DFT results

Within r2SCAN on HSE06 geometries, a complex of S at the C position and O at the C position (S_{C}–O_{C}) in 4H-silicon carbide (#186) (4H polytype, charge +1, spin 1/2, on the hexagonal site of C and the hexagonal site of C, about C1 symmetry, nucleus: Si with 1 O at 1.81 Å and 3 C at 1.84 to 1.87 Å, with the most spin) (remark: probably depends on the cell's size; sensitive to the k-mesh; rough, as it's sensitive to the k-mesh; the isotropic part lacks core polarization) is found to have an isotropic ²⁹Si hyperfine coupling a of -28.0 MHz and an axial ²⁹Si hyperfine coupling b (A∥ = a + 2b) of -11.5 MHz.
Within DFT-HSE06, a complex of a Na interstitial defect and Al at the Si position (Na_{i}–Al_{Si}) in alpha-quartz silica (#154) (charge +1, spin 1/2, about C1 symmetry, nucleus: Si with 4 O at 1.60 to 1.62 Å, 3.57 Å from the atom with the most spin) (remark: HSE06, which gave the structure, may spread the hole too far; the isotropic part lacks core polarization) is found to have an isotropic ²⁹Si hyperfine coupling a of 10.4 MHz and an axial ²⁹Si hyperfine coupling b (A∥ = a + 2b) of -0.40 MHz.
A Co interstitial defect (Co_{i}) in silicon (Si) (charge 0, spin 1/2, about D3d symmetry, nucleus: Si with 4 Si at 2.35 to 2.36 Å, 7.05 Å from the atom with the most spin, mean of 12 alike) was studied in PBEsol on HSE06 geometries (remark: not HSE06's ground state; another electronic state than HSE06's; not a gapped ground state in this method; the isotropic part lacks core polarization), where its isotropic ²⁹Si hyperfine coupling a equals 0.41 MHz and its axial ²⁹Si hyperfine coupling b (A∥ = a + 2b) equals -0.12 MHz.
A complex of Al at the Si position and Al at the Si position (Al_{Si}–Al_{Si}) in β-silicon nitride (#176) (charge -1, spin 1/2, about Cs symmetry, nucleus: Si with 4 N at 1.74 Å, 3.33 Å from the atom with the most spin, mean of 2 alike) was studied in r2SCAN on HSE06 geometries (remark: the isotropic part lacks core polarization), where its isotropic ²⁹Si hyperfine coupling a equals 3.69 MHz and its axial ²⁹Si hyperfine coupling b (A∥ = a + 2b) equals -0.57 MHz.